DFT results

Within r2SCAN with HSE06 band edges, a hydrogen interstitial defect (H_i) in ScBaRbSi3O9 in P2_1/c, monoclinic is found to have a (+/-) defect level above the top of the valence band of 4.24 eV and a (+/-) defect level below the bottom of the conduction band of 2.27 eV. Within r2SCAN with HSE06 band edges, Ti vacancy in geikielite (MgTiO3) in R-3 (in the growth that favours it most) is found to have a formation energy (EF = Eg/2) of 5.30 eV.